Simulation summary

| Compound | Case | Functional | Remark | Charge-state transition level (0/-2) under the CBM [eV] | Charge-state transition level (0/-2) referenced to the VBM [eV] |
|---|---|---|---|---|---|
| interstitial O in a-InGaZnO4 cooled at a rate of 3 K ps⁻¹ | site relaxing to an O–O peroxide dimer in the 0 charge state, with neighbors Zn at 2.05 Å and In at 2.24 and 2.26 Å on one end, In at 2.13 and 2.17 Å on the other | HISS | a learned potential made the glass; not checked against measurements, and a related check on crystals missed; one site in one model; includes a lasting rearrangement of the glass | 1.37 | 2.22 |